First-principles data

When tetragonal HfGeTe (space group P4/nmm, tetragonal) is calculated with r2SCAN, the bulk modulus B_0 is 40 GPa.
We ran the study of a defect (r2SCAN, against HSE06's band edges, with one trapped carrier's self-interaction removed) on Si on Ti's site in Sr4Ti3O10 (space group I4/mmm) and found that its defect formation energy at mid-gap under the most favorable growth conditions is 1.47 eV.
When hexagonal Fe2Ti3Si3 (space group P6_3/mcm, hexagonal) is calculated with r2SCAN, the total magnetic moment per atom is 0.00 μB/atom.
We ran r2SCAN+rVV10, quasi-harmonic to first order on orthorhombic BeCdSe2 (space group Pna2_1, orthorhombic) and found that its direction-averaged linear expansion coefficient α_L(300 K) computed with the r2SCAN functional is 7.5 ppm/°C, its mean α_L (r²SCAN, 300–1000 K) is 8.6 ppm/°C, its thermodynamic Gruneisen parameter γ_th at T = 300 K from the r2SCAN meta-GGA is 0.87 and its α_V B_T (300 K, r²SCAN) is 1.45 MPa/K.
When the (010) monoclinic Tb5Se6 surface (space group C2/m, monoclinic) is calculated with r2SCAN+rVV10, the work function φ is 2.83 eV.
When the (110) antiperovskite PbNd3N surface is calculated with r2SCAN, the work function φ is 2.48 eV.
We ran HSE06 on rhombohedral ordered GeTe0.5Se0.5 (space group R-3m, rhombohedral) and found that its theoretical direct band gap is 0.49 eV and its theoretical band-gap energy (incl. SOC) is 0.38 eV.
We ran r2SCAN on a B interstitial defect in triclinic Zr7N8 (space group P-1, triclinic) and found that its E_bind (single B interstitial) is -1.91 eV, its lattice volume expansion due to a single boron interstitial is 0.5 Å3 and its M_tot(host cell + one B atom) − M_tot(host cell) is 0.00 μ_B.
When monoclinic TiHf3N (space group C2/m, monoclinic) is calculated with r2SCAN, the volume is 17.5 Å^3/atom.
When the (010) monoclinic In2ZnAg2S5 surface (space group Cm, monoclinic) is calculated with r2SCAN+rVV10, the ionization potential (IP) is 5.68 eV.
When a B self-interstitial in monoclinic Pd16B3 (space group C2/c, monoclinic) is calculated with r2SCAN, the E_bind (single B interstitial) is 0.75 eV, the lattice volume expansion due to a single boron interstitial is 7.9 Å3 and the M_tot(host cell + one B atom) − M_tot(host cell) is 0.00 μ_B.
When OsZn15Sn16Sb32 (space group P-4) is calculated with PBEsol, the ΔH_f is 0.02 eV/atom.
We ran HSE06 on Zn15TcO16 (space group Cm) and found that its theoretical E_gap is 0.91 eV.
When orthorhombic GaRe8Ce8Ca7H48 (space group Imm2, orthorhombic) is calculated with r2SCAN+U (remark: the magnetic order is undecided), the largest atom-resolved magnetic moment is 1.00 μ_B and the μ_0M_s is 0.10 T.
When tetragonal AgDyTe2 (space group P-42_1m, tetragonal) is calculated with a search for surface states (r2SCAN) (remark: 4f levels left out), the theoretical band gap narrowing due to unoccupied surface states is 0.00 eV, the theoretical band gap narrowing due to occupied surface states is 0.00 eV and the theoretical total extent of surface states into the band gap is 0.00 eV.
When Ti6C3O2 (space group C2/m) is calculated with r2SCAN, the volume is 10.8 Å^3/atom.
When hexagonal GaNiPu (space group P-62m, hexagonal) is calculated with r2SCAN, the total magnetic moment per atom is 0.00 μB/atom.
When the (010) orthorhombic In3AgGd2 surface (space group Pmm2, orthorhombic) is calculated with r2SCAN, the γ_surf is 1.02 J/m².
When the (010) orthorhombic ZnBaOTe surface (space group Cmcm, orthorhombic) is calculated with r2SCAN+rVV10, the γ_surf is 0.37 J/m².
We ran r2SCAN+rVV10 on the (11-22) hexagonal BiPd2Se surface (space group P-6m2, hexagonal) and found that its γ_surf is 0.77 J/m².
We ran r2SCAN+rVV10 on beta-TiAl2O5 and found that its volume is 10.1 Å^3/atom.
We ran r2SCAN on the (201) orthorhombic ZnAg3 surface (space group Cmce, orthorhombic) (remark: on (201), O next to Ag and Zn, H to Ag) and found that its dissociation barrier of adsorbed H2O (r2SCAN) is 1.16 eV, its E_a(H2O(g) dissociative adsorption, r2SCAN) is 0.87 eV, its dissociative chemisorption energy of H2O with fragments on neighbouring sites at the r²SCAN level is 0.08 eV and its TS energy for H2O bond scission calculated with the r2SCAN meta-GGA is 0.869 eV.
When the (100) NaCl-type SnAs surface is calculated with r2SCAN, the γ_surf is 0.38 J/m².
When CuAl2AsSe2 (space group I-4m2) is calculated with r2SCAN, the E_b (hydrogenic donor) is 36.4 meV, the donor Bohr radius is 21.1 Å and the static relative permittivity ε_r screening a point charge is 9.4.